{"formula": "GaAl4P5", "sg": "R3m", "xc": "DFT-HSE06", "calculated lowest direct band-gap energy E_dir [eV]": 3.080}